TiPt$_{4}$S$_{4}$Se$_{6}$ in P3m1, neutral platinum antisite on the selenium site (site 3 of 6), 45-atom supercell, referenced to the pure elements
functional: rev-vdW-DF2
formation energy: 0.81 eV

K$_{2}$SrThSe$_{4}$ in P2/m, neutral oxygen interstitial, 32-atom supercell, referenced to the pure elements
functional: HSE06
formation energy: -1.16 eV

ScFe2Pt9 in P4/mmm, neutral Pt vacancy (site 3 of 4), 24-atom cell, from the pure elements
functional: PET-OMat-S (machine-learned potential)
remark: not the ground state
formation energy: 1.60 eV

defect stannite zinc gallium selenide, neutral gallium monovacancy, 35-atom supercell, referenced to the pure elements
functional: r2SCAN+D3(BJ)
formation energy: 4.58 eV

Cd$_{2}$Hg$_{4}$Se$_{3}$Te$_{3}$ in Cm, neutral tellurium monovacancy (next to 1 Cd and 3 Hg), 36-atom supercell, referenced to the pure elements
functional: r2SCAN
formation energy: 1.49 eV

CuSnBiSe$_{3}$ in P2$_{1}$/m, neutral copper antisite on the tin site, 24-atom supercell, referenced to the pure elements
functional: r2SCAN
formation energy: 1.10 eV

Zr$_{4}$FeCo in I422, neutral cobalt antisite on the iron site, 24-atom supercell, referenced to the pure elements
functional: r2SCAN+rVV10
formation energy: -0.60 eV

Au$_{2}$Zn$_{2}$In in P4/mbm, neutral gold antisite on the indium site, 30-atom supercell, referenced to the pure elements
functional: HSE06
remark: doubtful: it includes the strain energy of another functional's geometry
formation energy: -0.11 eV

SrNi6P2 in P4/mmm, neutral Ni vacancy (14-fold site), 36-atom cell, from the pure elements
functional: r2SCAN+rVV10
remark: doubtful: it includes the strain energy of another functional's geometry
formation energy: 1.06 eV

YPt$_{6}$Ga in P4/mmm, neutral platinum monovacancy (next to 8 Pt and 4 Y), 32-atom supercell, referenced to the pure elements
functional: PBEsol
formation energy: 1.65 eV

InGa$_{5}$P$_{2}$As$_{4}$ in Cm, neutral gallium monovacancy (site 4 of 5), 36-atom supercell, referenced to the pure elements
functional: MACE-MPA-0 (machine-learned potential)
formation energy: 2.71 eV

ScMnAsO in P4/nmm, neutral manganese monovacancy, 32-atom supercell, referenced to the pure elements
functional: LDA
remark: doubtful: it includes the strain energy of another functional's geometry
formation energy: 0.95 eV

Ag$_{2}$GaGeTe$_{4}$ in I$\bar{4}$, neutral germanium antisite on the silver site (site 1 of 2), 32-atom supercell, referenced to the pure elements
functional: LDA
remark: doubtful: it includes the strain energy of another functional's geometry
formation energy: 1.01 eV

Ir2Al3 in P-3m1, neutral Al vacancy (6-fold site), 45-atom cell, Al-rich
functional: r2SCAN+SOC
formation energy: 3.23 eV

TiTa$_{2}$NbC$_{4}$ in P4/mmm, neutral niobium antisite on the titanium site, 32-atom supercell, referenced to the pure elements
functional: PBEsol
formation energy: 0.80 eV

Ge8S3Se4Te in Cm, neutral S vacancy (site 1 of 3), 48-atom cell, from the pure elements
functional: PBEsol
formation energy: 2.37 eV

Pd$_{7}$ZnAs$_{2}$Te$_{2}$ in I4/mmm, neutral palladium monovacancy (10-fold site), 24-atom supercell, referenced to the pure elements
functional: PET-OMat-S (machine-learned potential)
formation energy: 1.46 eV

La$_{6}$CoZn$_{2}$ in P$\bar{6}$2m, neutral lanthanum monovacancy (14-fold site), 27-atom supercell, referenced to the pure elements
functional: HSE06
remark: doubtful: it includes the strain energy of another functional's geometry
formation energy: 1.19 eV

ordered Cd$_{0.5}$Zn$_{0.5}$I$_{2}$ in P$\bar{4}$m2, neutral iodine monovacancy (next to 2 Zn), 24-atom supercell, referenced to the pure elements
functional: rVV10
formation energy: 3.15 eV

Sr$_{2}$Au$_{3}$CuGa$_{4}$ in C222, neutral copper self-interstitial, 30-atom supercell, referenced to the pure elements
functional: vdW-DF2
remark: doubtful: it includes the strain energy of another functional's geometry
formation energy: 1.65 eV

NaTi$_{2}$Cl$_{6}$ in P$\bar{3}$1m, neutral sodium antisite on the titanium site, 27-atom supercell, referenced to the pure elements
functional: PBEsol
remark: doubtful: it relaxed to a cell whose proportions differ from the given one's by over 8%
formation energy: -0.33 eV

ordered In$_{0.5}$Ga$_{0.5}$As$_{0.375}$Sb$_{0.625}$ in P1, neutral gallium monovacancy (site 2 of 4), 32-atom supercell, referenced to the pure elements
functional: r2SCAN
remark: doubtful
formation energy: 2.61 eV

Ti$_{7}$Al$_{6}$ in R$\bar{3}$m, neutral titanium monovacancy (15-fold site), 52-site supercell, μ_Al at the Al-rich limit
functional: r2SCAN
formation energy: 3.19 eV

Nb$_{2}$Mo$_{4}$IrAl in Pm, neutral carbon interstitial, 32-atom supercell, referenced to the pure elements
functional: r2SCAN
formation energy: 1.13 eV

SrIrIn$_{6}$ in Pmma, neutral iridium monovacancy, 32-atom supercell, referenced to the pure elements
functional: vdW-DF3-opt2
remark: doubtful: it includes the strain energy of another functional's geometry
formation energy: 1.01 eV

Sc2SeS in P63/mmc, neutral Se vacancy, 32-atom cell, from the pure elements
functional: MACE-MPA-0 (machine-learned potential)
formation energy: 3.86 eV

LiScNiSi in F$\bar{4}$3m, neutral nickel monovacancy, 32-atom supercell, referenced to the pure elements
functional: PBEsol
formation energy: 2.11 eV

Ru$_{6}$Al$_{5}$P in Immm, neutral ruthenium monovacancy (next to 7 Al, 1 P and 6 Ru), 24-atom supercell, referenced to the pure elements
functional: optB88-vdW
remark: doubtful: it includes the strain energy of another functional's geometry
formation energy: 1.37 eV

Sr$_{2}$Au$_{6}$Zn$_{3}$ in R$\bar{3}$c, neutral strontium monovacancy, 44-atom supercell, referenced to the pure elements
functional: SevenNet-l3i5 (machine-learned potential)
formation energy: 2.93 eV

CaY$_{2}$Pd in P4/mmm, neutral palladium monovacancy, 32-atom supercell, referenced to the pure elements
functional: HSE06
remark: doubtful: it includes the strain energy of another functional's geometry
formation energy: 2.58 eV

NbMo$_{5}$Ir$_{2}$ in P$\bar{4}$m2, neutral molybdenum monovacancy (site 2 of 2), 32-atom supercell, referenced to the pure elements
functional: r2SCAN+SOC
remark: doubtful: it includes the strain energy of another functional's geometry
formation energy: 1.73 eV

LaIrAl$_{6}$ in P4/mmm, neutral iridium monovacancy, 32-atom supercell, referenced to the pure elements
functional: SevenNet-l3i5 (machine-learned potential)
formation energy: 2.85 eV